crystal & symmetry & case & functional & remark & result \\
\hline
bare W(110) & - & surface W atom (bonded to 10 W, and to C and Al of the adsorbate; 0.1 Å above the adsorbate-free surface's top heavy atom; one of 2 alike) beside intact adsorbed AlMe3, coverage 0.88 per nm² & r2SCAN on r2SCAN+rVV10 geometries & at best metastable, as a reacted form is lower & Bader charge of W (ground state) 0.02 e; Bader charge of W (with the core hole, counting its charge) -0.60 e \\
clean AlN(10$\bar{1}$0) surface & - & W atom (in C6O5W; bonded to 6 C, and to Al of the surface) of reacted W(CO)6 (split into C6O5W (on Al and N) and O (on Al)), adsorbate coverage of 1.08 per nm² & r2SCAN on r2SCAN+rVV10 geometries & other products may be lower & Bader charge of W (ground state) 1.54 e; Bader charge of W (with the core hole, counting its charge) 1.24 e; adsorbate's gain of Bader electrons with the core hole (which overstates the charge transfer) 0.31 \\
titanium monosilicide & Pnma, #62 & W$_{i}$ migration, b < c < a & r²SCAN & - & Bader charge of W (at the transition state) -0.10 e; magnetic moment of W (at the transition state) 0.03 μB; relaxation volume (at the transition state) 21.0 Å³; shortest W-Si distance (at the transition state) 2.42 Å; shortest W-Ti distance (at the transition state) 2.44 Å \\
gold & Fm$\bar{3}$m, #225 & tungsten on a lattice site & r²SCAN & - & Bader charge of W 1.19 e; magnetic moment of W 1.60 μB; relaxation volume -0.5 Å³; shortest W-Au distance 2.87 Å \\
trimolybdenum silicide & Pm$\bar{3}$n, #223 & tungsten diffusion via vacancies, substituting for Mo, as a complex with a vacant Mo site & r²SCAN & - & Bader charge of W (in the lowest state) 0.27 e; magnetic moment of W (in the lowest state) 0 μB; relaxation volume (in the lowest state) -5.9 Å³; shortest W-Mo distance (in the lowest state) 2.52 Å; shortest W-Si distance (in the lowest state) 2.63 Å \\
silver & Fm$\bar{3}$m, #225 & tungsten diffusion via vacancies, substituting for Ag, as a complex with a vacant Ag site & r²SCAN & - & Bader charge of W (in the lowest state) 0.60 e; magnetic moment of W (in the lowest state) 2.28 μB; relaxation volume (in the lowest state) -5.5 Å³; shortest W-Ag distance (in the lowest state) 2.88 Å \\
tantalum nitride & P$\bar{6}$2m, #189 & W$_{i}$ migration & r²SCAN & - & Bader charge of W (at the transition state) 0.90 e; magnetic moment of W (at the transition state) 0 μB; relaxation volume (at the transition state) 22.2 Å³; shortest W-N distance (at the transition state) 2.12 Å; shortest W-Ta distance (at the transition state) 2.36 Å \\
IrAl & Pm$\bar{3}$m, #221 & tungsten substituting for aluminum & r²SCAN & - & Bader charge of W 1.12 e; magnetic moment of W 0.66 μB; relaxation volume 7.3 Å³; shortest W-Ir distance 2.62 Å; shortest W-Al distance 3.00 Å \\
α-cristobalite SiO$_{2}$(101) with 4.9 Q³ silanols/nm² & - & W atom (in C2H5Cl3W; bonded to C and 3 Cl, and to O of the surface) of the adsorbed product of the step O-WCl4* + BEt3 → O-WEtCl3* + BEt2Cl (earlier: WCl5 binds at O-H and loses Cl as HCl), adsorbate coverage of 0.61 per nm² & r2SCAN on r2SCAN+rVV10 geometries & the product may have lower forms & Bader charge of W (ground state) 2.29 e; Bader charge of W (with the core hole, counting its charge) 2.05 e; local spin moment of W (ground state) 0.86 μB; local spin moment of W (with the core hole) 0.77 μB; adsorbate's gain of Bader electrons with the core hole (which overstates the charge transfer) 0.33 \\
an extra W atom in organosilicate glass (SiCOH) with CH2 as a quarter of its bridges & - & charge 0, mean over cells' lowest sites & r²SCAN & the glass is a bond-switching model & Bader charge of W 1.69 e; net spin moment 1.3 μB \\
W interstitial in a-Si$_{3}$N$_{4}$ & - & q = +2, ensemble mean over amorphous models, lowest-energy site in each & r²SCAN & a learned potential made the glass; the guest binds to a flaw of the glass in some cells & Bader charge of W 1.64 e; net spin moment 0.5 μB \\